Calculated properties

Y$_4$N$_3$ (R$\bar{3}$m, no. 166), (11$\bar{2}$0) facet, thickness t = 3.5 Å
functional: r2SCAN
electron work function: 2.86 eV

Ta$_2$MoFe (Fm$\bar{3}$m, no. 225), (110) facet, thickness t = 8.8 Å
functional: r2SCAN
electronic DOS in a window of about ±0.2 eV centered on the Fermi energy: 0.788 states/eV per atom

Ga$_7$AlTe$_4$Se$_4$ (P3m1, no. 156), neutral Se$_\text{Ga}$ center (site 6 of 7), 48 atoms/cell
functional: N12
net magnetic moment of the simulation cell (spin only): 0.962 μB
largest on-site spin moment: 0.155 μB

TiTaW (P3m1, no. 156)
functional: SevenNet-0 (machine-learned potential)
remark: without LO-TO splitting
highest phonon wavenumber at q = 0 (without LO–TO splitting): 160 cm⁻¹

MoNi$_2$ (P6/mmm, no. 191)
functional: EAM (force field)
frequency of the lowest Γ-point optical mode (negative values denote imaginary frequencies): -28.12 cm⁻¹

ThCuAsO (P4/nmm, no. 129), (100) facet, thickness t = 7.9 Å
functional: PBEsol
electron work function: 3.22 eV

MgScNO (P4/mmm, no. 123), Cd$_\text{Sc}$ center, sublattice concentration 1/8
functional: PBEsol
energy of substitution: 6.40 eV

Zn3Se2Te (P63mc)
functional: Stillinger-Weber (force field)
arithmetic mean of the Voigt and Reuss shear moduli: 32.39 GPa
isotropic Young's modulus in the Voigt–Reuss–Hill (VRH) scheme: 85.26 GPa
C11: 140.9 GPa
C12: 65.53 GPa
C13: 46.74 GPa
C33: 107.7 GPa

BiTeO$_4$ (Cc, no. 9), neutral V$_\text{Te}$ center (3-fold site), pure-element reservoirs, 24-atom supercell
functional: HSE06
remark: doubtful: it includes the strain energy of another functional's geometry
formation energy: 6.42 eV

HfScNbB$_6$ (P$\bar{6}$m2, no. 187)
functional: PET-MAD-S 1.6 (machine-learned potential)
shear sound speed (polycrystalline): 5.174 km s⁻¹
Debye temperature Θ$_D$ from the average sound velocity: 792.6 K

Sc2HfRu3 (P4/mmm)
functional: HSE12
electronic DOS in a window of about ±0.2 eV centered on the Fermi energy: 0.385 states/eV per atom

CsLaTe2 (R-3m), (11-20) surface, 9.4 Å film
functional: r²SCAN+D3(BJ)-ATM
computed energy gap: 2.03 eV

SrCa$_2$Au$_3$ (P4/mmm, no. 123), (110) facet, thickness t = 10.3 Å
functional: r2SCAN
E$_{surf}$: 0.65 J/m^2

SrPd$_2$ZnAl (I$\bar{4}$m2, no. 119), (100) facet, thickness t = 6.3 Å
functional: r²SCAN+D3(BJ)-ATM
electronic DOS in a window of about ±0.2 eV centered on the Fermi energy: 0.486 states/eV per atom

FeNiSe$_4$ (C2/m, no. 12)
functional: rVV10
electronic DOS in a window of about ±0.2 eV centered on the Fermi energy: 0.694 states/eV per atom
spin polarisation in the vicinity of the Fermi level: -44.93 %
largest on-site spin moment: 1.486 μB

V$_2$Ni$_3$ (Cmcm, no. 63), (001) facet, thickness t = 8.2 Å
functional: v2-sregTM
electronic DOS in a window of about ±0.2 eV centered on the Fermi energy: 1.095 states/eV per atom
spin polarisation in the vicinity of the Fermi level: 10.30 %
largest on-site spin moment: 0.718 μB